Calculated properties

At the transition-state theory on r2SCAN+rVV10 level, the reaction [C2H5O]* + Hf(OtBu)4 → OtBu* + [C2H5O]Hf(OtBu)3 (Hf(OtBu)4 = tetrakis(tert-butoxo)hafnium) at a full inhibitor layer of ethanol (bound by EtOH → C2H5O* + ½ H2; 5.7 per nm²) on clean Ru(0001) (1.57 nm² cell, gas at 10 Pa) (remark: not checked against measurements; from a constrained structure, not a true saddle; with estimated vibrations) shows a log10 of the forward prefactor in s⁻¹ at 250 °C, with the adsorbed state as the initial state of 11.8 and a log10[k(250 °C)/s⁻¹] for the adsorbed precursor state reacting of -25.0.

At the transition-state theory on r2SCAN+rVV10 level, the reaction O-H* + Ru(C6H6)(chd) → O-Ru(chd)(C6H6·H)* (Ru(C6H6)(chd) = (benzene)(1,3-cyclohexadiene)ruthenium) on methylated amorphous SiO2 with 2.8 Si-CH3/nm² and 1.4 OH/nm² (model of SiOCH) (1.45 nm² cell, gas at 10 Pa) (remark: this method missed its lab check on sticking probabilities; a higher saddle may lie on the way; a lower path may exist; one patch of a glass that a learned potential made; the slab may have a lower form; with estimated vibrations) shows a log10 of the forward prefactor in s⁻¹ at 250 °C, with the adsorbed state as the initial state of 11.7 and a log10[k(250 °C)/s⁻¹] for the adsorbed precursor state reacting of -2.6.